| Formula | Symmetry | System | Method | Remark | Result |
|---|---|---|---|---|---|
| Co3GeW2 | #194 | (11-20) surface plane, slab: large | RPBE | - | E_ad of C using RPBE 0.93 eV; E_ad of O using RPBE -1.27 eV; DFT-RPBE ΔΔE_ads(C − O) 2.20 eV |
| AsRh2Th | #62 | (2 0 1) surface plane | RPBE | - | E_ad of C using RPBE 2.66 eV |
| B2Mo2W | #127 | slab: large | RPBE | +1.41 eV on another face | E_ad of C using RPBE 1.81 eV |
| ordered InAs0.5P0.5 | #122 | - | RPBE | - | E_ad of C using RPBE 4.02 eV |
| Fe3Mg2Ni9P7 | #174 | (10-10) surface plane | RPBE | - | E_ad of C using RPBE 2.41 eV; E_ad of O using RPBE -0.77 eV; DFT-RPBE ΔΔE_ads(C − O) 3.18 eV |
| Ga6InNbNi8 | #221 | (1 1 0) surface plane | RPBE | - | E_ad of C using RPBE 2.02 eV |
| Ni27Au14Ge10 | P-3 | (0001) surface, slab: large | RPBE | - | E_ad of C using RPBE 4.09 eV; *CH3 adsorption energy ΔE from RPBE 1.22 eV; ΔE_C* − ΔE_CH3* from RPBE 2.87 eV |
| BMn5Si3 | #193 | (11-22) surface plane, slab: large | RPBE | - | E_ad of C using RPBE 1.85 eV |